Simulation summary

Crystal & Symmetry & System & Theory & Remark & Electron affinity (EA) [eV] & measured \\
\hline
GaInSe$_2$ & R3m, #160 & sheet, 1-layer & DFT-PBE & doubtful & 4.44 & - \\
LuLaS$_3$ & P2$_1$/m, #11 & (100)-oriented surface, 6.9 Å thick & DFT-PBE & - & 3.15 & - \\
Ga2SeS & - & sheet & HSE06@PBE & doubtful & 3.85 & - \\
wurtzite indium arsenide & - & (10$\bar{1}$0)-oriented surface, 3.7 Å thick & DFT-PBEsol & - & 3.70 & InAs (phase not stated): electron affinity = 4.9 eV (vacuum-cleaved surface) \\
Ga2AlAs2Sb & Imm2 & (010) surface, 10.3 Å film & HSEsol & - & 4.15 & - \\
BiTlCl$_4$ & Cmmm, #65 & (010)-oriented surface, 20.2 Å thick & DFT-PBE & - & 4.74 & - \\
CuPt-ordered GaInSb$_2$ & - & (11$\bar{2}$0)-oriented surface, 6.7 Å thick & DFT (LDA) & - & 4.74 & - \\
Al$_2$Ga$_3$P$_4$As & Cm, #8 & (010)-oriented surface, 5.8 Å thick & DFT-r2SCAN & - & 5.05 & - \\
lautite (CuAsS) & Pnma, #62 & (010)-oriented surface, 3.8 Å thick & DFT-PBEsol & - & 4.98 & - \\
Cd$_2$SSe & Pmn2$_1$, #31 & (100)-oriented surface, 6.2 Å thick & HSE06@PBE & - & 3.69 & - \\
zinc-blende gallium nitride & - & (110)-oriented surface, 9.7 Å thick & DFT-PBE & - & 4.28 & GaN (P63mc): electron affinity = 4.06 eV (approximate) \\
lonsdaleite (carbon) & P6$_3$/mmc, #194 & (10$\bar{1}$1)-oriented surface, 4.8-Å-thick slab passivated with hydrogen & PBE+D3 & - & 0.89 & - \\